Computed values

## MgCp2 adsorbed on fluorinated bixbyite Y2O3(111), with 3.1 bridging F per nm², molecular adsorption, coverage 0.52 nm⁻²
r²SCAN+rVV10 results
remark: partly dissociated, with a bond stretched by over 18%
length of the shortest adsorbate-to-surface C-Y bond: 2.75 Å
length of the shortest adsorbate-to-surface Mg-O bond: 2.05 Å
largest adsorption-induced change in Mg-C bond length: 1.555 Å
largest-magnitude change in C-C bond length on adsorption (signed): -0.016 Å